Calculated properties

1. Hf2ZrSnO8 (Immm): LDA (remark: doubtful: it includes the strain energy of another functional's geometry) energy of mixing ΔE<sub>mix</sub> (reference states: HfSnO<sub>4</sub> and HfZrO<sub>4</sub>, both in space group Cmmm) 17.16 meV atom⁻¹